Q: What does ωB97X-D3(BJ) give for the pre-reaction complex of the gas-phase ligand exchange AlF3 + Al(CH3)2Cl → AlClF2 + Al(CH3)2F (spin-zero state)?
A: The Al-F distance (bond that the reaction forms) is 1.82 Å and the Al-F Mayer bond order (bond that the reaction forms) is 0.57.

Q: What does PBEsol on r2SCAN+rVV10 geometries give for a freestanding anatase (I41/amd) TiO2 (110) slab with 10 cation layers (zero adsorbate coverage) (remark: not checked against measurements)?
A: The surface energy (mean of both faces) is 1.2 J/m2 and the magnitude of the difference between its faces' vacuum levels is 0.00 eV.

Q: What does binary-encounter-Bethe (BEB) theory on Hartree-Fock orbitals with an ωB97M-V threshold give for gaseous Co(C2H4) (name: (ethylene)cobalt) (remark: not checked against measurements; its ionization threshold is unsure; Hartree-Fock's electronic state may differ from DFT's; a ground state's spin is unsure; spin-contaminated)?
A: The total electron-impact ionization cross section at 8 eV is 0.756 Å², the total electron-impact ionization cross section at 10 eV is 1.54 Å², the total electron-impact ionization cross section at 12 eV is 2.28 Å², the total electron-impact ionization cross section at 15 eV is 3.27 Å², the total electron-impact ionization cross section at 20 eV is 4.89 Å² and the total electron-impact ionization cross section at 30 eV is 7.09 Å².

Q: What does LDA on r2SCAN+rVV10 geometries give for a wurtzite-type GaN(0001) capacitor with O-terminated IrO2(101) electrodes at zero bias (8 cation layers, rutile IrO2 strained to match the film, single-domain state) (remark: the same calculation in r2SCAN+rVV10 missed its lab check; the electrode is strained by up to 5.6%; an interface reacted; includes any change in the interface's bonding)?
A: The change in the electron barrier on polarization switching (pointing away from the electrode minus toward it) is -0.59 eV.

Q: What does r2SCAN-D4//ωB97X-D3(BJ) give for the gas-phase dissociative electron attachment e⁻ + VOBr3 → VOBr2 + Br⁻ (remark: not checked against measurements)?
A: The thermochemical threshold energy at 0 K is -0.25 eV.

Q: What does RPBE on r2SCAN+rVV10 geometries give for a shorted capacitor of monoclinic (P21/c) ZrO2 (001) between Si-ended CoSi2(001) electrodes (8 cation planes thick, clamped to the polar phase's lattice, twofold axis a along the polar phase's long axis, fluorite-type CoSi2 strained to fit the film, abrupt single-domain model) (remark: not checked against measurements)?
A: The energy relative to the same capacitor with a polar film is -75 meV per formula unit and the part of the energy relative to the polar capacitor that comes from the two interfaces and the field is -0.04 J/m².

Task: estimate the r2SCAN+rVV10 on rescaled r2SCAN geometries result for the bound vacancy–hydrogen pair in W (tungsten) (space group Pm-3n, no. 223) (energetically preferred site on the W sublattice) (remark: not checked against measurements).
Answer: log10 of the vacancies per host atom needed to trap half of the H (100 °C) -13.7, log10 of the vacancies per host atom needed to trap half of the H (400 °C) -7.6 and log10 of the vacancies per host atom needed to trap half of the H (800 °C) -4.8

Q: What does ωB97M-V//ωB97X-D3(BJ) give for the gas-phase dissociative electron attachment e⁻ + Sn(iPr)(NMe2)2 → Sn(iPr)(NMe2) + NMe2⁻ (remark: not checked against measurements)?
A: The thermochemical threshold energy at 0 K is 0.64 eV.